{"compound": "ordered W0.25Mo0.75N", "space_group": "P-3m1", "method": "DFT (PBE)", "remark": "doubtful: the average over energy may be far from the value at the Fermi level itself, and can even change the other way", "DOS within ~0.4 eV of EF [states/eV per atom]": 0.415}
{"compound": "Al12Mo", "space_group": "Im-3", "method": "DFT (PBEsol)", "DOS within ~0.4 eV of EF [states/eV per atom]": 0.321}